First-principles data

| Compound | Space group | Case | Method | Remark | Result |
|---|---|---|---|---|---|
| IrAl3 | P63/mmc | (0001) surface, 15.5 Å film | r²SCAN | - | density of states within about 0.2 eV of the Fermi level 0.418 states/eV per atom |
| VW₃N₄ | Pmm2 | Bi_W center (site 1 of 3), 1-in-12 replacement | r²SCAN | - | density of states within about 0.4 eV of the Fermi level 0.472 states/eV per atom |
| Fe₆PdNi₅ | Cmmm | - | HSE12s | - | density of states within about 0.4 eV of the Fermi level 0.360 states/eV per atom |
| Ru₂CoNi₂Al₅(110) surface | P4mm | 8.3 Å thick film | rev-vdW-DF2 | - | calculated band gap 0.00 eV |
| Sn₅HgSe₆ | C2/m | - | GAM | - | density of states within about 0.4 eV of the Fermi level 0.280 states/eV per atom |
| Na₂PtS₂(100) surface | Immm | 10.6 Å thick film | r²SCAN | doubtful | work function 4.30 eV |
| VCo2Pt | P4/mmm | Mn substituting for Co, 1 in 16 | GGA-PBEsol | doubtful | density of states within about 0.4 eV of the Fermi level 0.906 states/eV per atom; spin polarisation near the Fermi level -23.81 %; net spin moment of the cell 7.314 μB; largest spin moment on one atom 1.863 μB |
| Y₄Ni₃PdAs₄ | Pmm2 | - | SevenNet-l3i5 (machine-learned potential) | - | bulk modulus 109 GPa |
| BaSrCaPbSe₄ | P2/m | - | MACE-MPA-0 (machine-learned potential) | - | volume 31.5 Å³/atom |
| AgCu₉(110) surface | Pmmm | 6.3 Å thick film | HSE | - | calculated band gap 0.00 eV |
| SnGeBi₄Te₈ | P2/m | 2D sheet, N = 2 layers | r2SCAN+rVV10 | - | ionization potential 5.07 eV |
| Ca₂Mg₃La | P4/mmm | neutral Mg_La center, 72-atom host supercell, chemical potentials taken from the elemental phases | GGA-PBEsol | - | formation energy 0.22 eV |